Computed values

Formula; Space group; Case; Method; B_0 [GPa]
Hf2PtTe6; R-3; -; rev-vdW-DF2; 25
TiReAs2; Pmc2_1; -; PET-OMat-S (machine-learned potential); 147
InSnO3; P-31m; -; DFT (PBEsol); 86
GdCoPb5; P4/mmm; -; DFT (PBEsol); 60
MgZrPd2; Fm-3m; -; EAM (force field); 134
MoRuSi; P-6m2; -; MACE-MPA-0 (machine-learned potential); 327
TiWAl10; P312; -; hybrid DFT (HSE06); 116
V3MoC4; P4/mmm; lattice fixed to that of V3CrC4; DFT (PBEsol); 432
cation-ordered rocksalt lithium orthoniobate; -; -; DFT (r2SCAN); 105
AgNiSn; F-43m; -; PET-OMat-S (machine-learned potential); 94
copper cadmium tin selenide; Aem2; -; PET-OMAD-S (machine-learned potential); 57
LaPdGa2Si; I4mm; -; PET-OMat-S (machine-learned potential); 85
LaPtGa5; P4/mmm; -; PET-OMat-S (machine-learned potential); 73
Al2TeO6; P-31m; -; PET-OMat-S+D3(BJ) (machine-learned potential); 226
SrAt2; P-3m1; -; HSE06+D3; 9
BaOsSbO6; P312; -; SevenNet-0 (machine-learned potential); 85
CrIr2Zn; P4/mmm; -; SOGGA; 279
Cd2GeS4; I-42m; -; DFT (PBEsol); 33
double perovskite Ba2CdWO6; -; -; MACE-MPA-0 (machine-learned potential); 110
ScSb5Te9; P3m1; -; rVV10; 34
BaSn2O5; C2/m; -; rigid-ion Morse (force field); 91
Mg6STe5; P3m1; -; PET-MAD-S 1.6 (machine-learned potential); 37
GdNiAl4Ge2; R-3m; -; MACE-MPA-0 (machine-learned potential); 78
FeCoPtNi; P2/m; -; PET-OMat-S (machine-learned potential); 193